1. BiSbSTe2 (C2/m, no. 12): rVV10 atomic volume 32.4 A^3/atom
2. Pt2SO (Fmmm): r2SCAN density 11.64 g/cm^3, mean nearest-neighbour (NN) spacing 2.174 angstrom, a-axis length 6.498 angstrom, b-axis length 6.605 angstrom, cell parameter along the c axis 11.65 angstrom, mean separation ⟨d⟩ between sulfur and its 4 closest neighbors 2.224 angstrom
3. MgCd5S2Te4 (P3m1, no. 156), at 3 GPa: HSE06 atomic volume 29.7 A^3/atom
4. ZrRhPdCu (Pmmm, no. 47): PBEsol VRH Poisson's ratio 0.303, polycrystalline P-wave velocity 5.515 km s⁻¹, aggregate shear-wave velocity V_S 2.934 km s⁻¹, elastic-constant Debye temperature T_D 397.9 K
5. indium arsenate (Cmmm, no. 65): TPSSh calculated electronic band gap 1.22 eV
6. Ru2Ag (P-6m2): r2SCAN ΔH_f 0.32 eV/atom
7. SrAu2AgGe (Imm2, no. 44): r2SCAN+SOC ΔH_f -0.46 eV/atom
8. ZrTiSi2 (Amm2, no. 38): HSE06 atomic volume 16.1 A^3/atom
9. InGaTe (P3m1), -1% uniaxial strain along [0001]: r2SCAN a-axis length 4.248 angstrom, cell parameter along the c axis 5.272 angstrom, density 6.292 g/cm^3, mean nearest-neighbour (NN) spacing 2.944 angstrom, shortest center-to-vertex distance in the In coordination polyhedron 2.995 angstrom, longest In bond length in the first coordination shell 3.146 angstrom
10. CoPdAgIn (Pmmm, no. 47), on the lattice of PtPdAgIn: HSE06 DOS within ~0.2 eV of E_F 0.314 states/eV per atom, electron spin polarization in an energy window around E_F -1.45 %, highest spin magnetic moment among all atomic sites 2.062 μ_B
11. Zr6CN5 (R32, no. 155): PET-OMat-S (machine-learned potential) minimum optical phonon frequency ω_min at the Γ point (imaginary modes negative) 127.0 cm⁻¹
12. Sr4Rh4PbSi3 (I4mm, no. 107): PET-MAD-S 1.6 (machine-learned potential) (remark: doubtful: it relaxed to a cell whose proportions differ from the given one's by over 8%; without LO-TO splitting) highest Γ-point phonon frequency 334 cm⁻¹
13. Zn2Hf2S5O (P1): r2SCAN mean separation ⟨d⟩ between sulfur and its 4 closest neighbors 2.563 angstrom
14. Mo4MgGeC2 (P-6m2, no. 187): r2SCAN+SOC ΔH_f -0.05 eV/atom
15. Na3Ag3Sb2 (R-3m, no. 166): MS2 ΔH_f -0.25 eV/atom
16. Nb4N5 (I4/m): HSEsol DOS within ~0.2 eV of E_F 0.149 states/eV per atom
17. IrIn6 (P4/mmm, no. 123): OFR2 calculated electronic band gap 0.00 eV
18. Zr3Ir6Fe2Co (C2/m, no. 12): PBEsol+SOC net spin moment 0.32 μB/atom
19. Hf2ZrVN4 (P4mm, no. 99): PET-OMat-S (machine-learned potential) (remark: not the ground state) arithmetic mean of the Voigt and Reuss shear moduli 129.3 GPa, Young's modulus (Voigt–Reuss–Hill average) 329.2 GPa, C11 417.2 GPa, C12 210.5 GPa, C13 104.2 GPa, C33 500.1 GPa
20. Hg2Mg2STe2Se (Amm2, no. 38): MS0 calculated electronic band gap 0.71 eV
21. NiAlSb (F-43m, no. 216): LDA bulk modulus 121 GPa
22. LaBiO4 (C2/c, no. 15): PBEsol ΔH_f -2.04 eV/atom
23. Be2SnSiAs4 (I-4): r2SCAN ΔH_f -0.27 eV/atom
24. BaIn2 (P6/mmm, no. 191): PET-OMat-S (machine-learned potential) atomic volume 36.7 A^3/atom
25. Sr3BaS4 (Pm-3m, no. 221): LDA calculated smallest direct gap 2.151 eV
26. Pt2CdGa2 (P-3m1, no. 164): WC minimum optical phonon frequency ω_min at the Γ point (imaginary modes negative) 78.03 cm⁻¹
27. titanium diselenide (P21/c, no. 14): MS0 ΔH_f -1.01 eV/atom
28. CsKTe (P42/mmc): PBEsol static ε_r 7.3
29. Ga3BN3P (P3m1, no. 156): HISS calculated smallest direct gap 2.083 eV
30. FePb (P6/mmm, no. 191): HSE06 DOS within ~0.2 eV of E_F 0.313 states/eV per atom, electron spin polarization in an energy window around E_F 2.56 %, highest spin magnetic moment among all atomic sites 3.139 μ_B
31. Ta2NiAl3 (P63/mmc, no. 194): HSE06 DOS within ~0.4 eV of E_F 0.302 states/eV per atom, arithmetic mean of the Voigt and Reuss shear moduli 130.1 GPa, Young's modulus (Voigt–Reuss–Hill average) 314.9 GPa, C11 347.8 GPa, C12 80.88 GPa, C13 100.3 GPa
32. AgCuHgGeSe4 (I-4, no. 82), +1% biaxial strain in the (100) plane: N12 atomic volume 24.8 A^3/atom